Calculations on a neutral Cu-on-Rh antisite (4-fold site) in Sc2Rh5CuB2 in P4/mbm (40-atom cell, from the pure elements) with HSE06 hybrid DFT (remark: doubtful: it includes the strain energy of another functional's geometry) yield a ΔEf of 1.56 eV.
Calculations on neutral interstitial Cr in AgCrTiS4 in P2/m (28-atom cell, from the pure elements) with WC (remark: doubtful: it includes the strain energy of another functional's geometry) yield a ΔEf of 0.24 eV.
With DFT (PBEsol), we obtain for a neutral Sn vacancy defect in a sheet of Cu2SnCl6 (36-atom cell, from the pure elements) a ΔEf of 2.86 eV.
Calculations on a neutral Ni vacancy (site 2 of 3) in Mn2Ni5Ge in Pbam (32-atom cell, from the pure elements) with PET-OMat-S (machine-learned potential) yield a ΔEf of 1.42 eV.
With PET-MAD-S 1.6+D3(BJ) (machine-learned potential), we obtain for a neutral Zr-on-Mg antisite in MgZr3O in Pm-3m (35-atom cell, from the pure elements) a ΔEf of -0.06 eV.
With r2SCAN+rVV10, we obtain for a neutral Si vacancy defect (site 9 of 14) in SnGeSi14 in R3m (48-atom cell, from the pure elements) (remark: doubtful) a ΔEf of 3.79 eV.
Calculations on a neutral Sc vacancy defect (8-fold site) in MgSc4PtCu2 in R-3m (32-atom cell, from the pure elements) with r2SCAN+SOC (remark: doubtful: it includes the strain energy of another functional's geometry) yield a ΔEf of 1.72 eV.
With PET-MAD-S 1.6 (machine-learned potential), we obtain for neutral interstitial Se in Pt2SSe2Te in Pm (24-atom cell, from the pure elements) (remark: doubtful: it includes the strain energy of another functional's geometry) a ΔEf of 2.55 eV.
Calculations on neutral Te on the Pb site in Pb2CdSeTe2 in P-3m1 (24-atom cell, from the pure elements) with DFT-LDA (remark: doubtful: it includes the strain energy of another functional's geometry) yield a ΔEf of 1.20 eV.
With HSE06 hybrid DFT, we obtain for neutral Hf on the Al site (next to 8 Al and 4 Hf) in HfCr2Al5 in C2/m (32-atom cell, from the pure elements) (remark: doubtful: it includes the strain energy of another functional's geometry) a ΔEf of 1.34 eV.
With r2SCAN+D3(BJ), we obtain for a neutral N vacancy defect in Sr5IrSnN2 in P4/mmm (36-atom cell, from the pure elements) (remark: not the ground state) a ΔEf of 2.60 eV.
With DFT (PBEsol), we obtain for a neutral Ag vacancy in Zr5AgSn3 in P63/mcm (36-atom cell, from the pure elements) a ΔEf of 0.47 eV.